reaction Co(iPr-amd)2* → Co(iPr-amd)* + iPr-amd* on Si-terminated CoSi2(111), iPr-amd: N,N'-diisopropylacetamidinate / RPBE//rev-vdW-DF2 (remark: may be bound too weakly, as this method favours another spin) / ETS relative to the gas-phase reactant: 1.10 eV